formula & space group & case & method & remark & γ$_{surf}$ [J m-2] \\
\hline
monoclinic aluminium antimonide (010) surface & Cm, No. 8 & film 9.6 angstroms in thickness & PBEsol & - & 0.39 \\
AuSn2Sb & R3m & (11-20) surface, 4.1 Å film & HSEsol & doubtful: it includes the strain energy of another functional's geometry & 0.47 \\
Nb2Se & C2/m & (100) surface, 6.9 Å film & r2SCAN & - & 1.00 \\
cubic Mn$_2$FeAs (110) surface & F$\bar{4}$3m, No. 216 & film 8.0 angstroms in thickness & PET-OMat-S (machine-learned potential) & - & 1.42 \\
IrIn2O6 & Pnnm & (100) surface, 10.0 Å film & HSE06 & doubtful: it includes the strain energy of another functional's geometry & 0.71 \\
Sc6Si2C & Fm-3m & (111) surface, 10.0 Å film & HSE12s & doubtful: it includes the strain energy of another functional's geometry & 1.14 \\
Ca3Zn & Pnma & (100) surface, 7.9 Å film & HSE06 & doubtful: it includes the strain energy of another functional's geometry & 0.51 \\
trigonal CaZn$_2$Bi$_2$ (10$\bar{1}$1) surface & P$\bar{3}$m1, No. 164 & film 10.4 angstroms in thickness & vdW-DF3-opt2 & doubtful: it includes the strain energy of another functional's geometry & 0.36 \\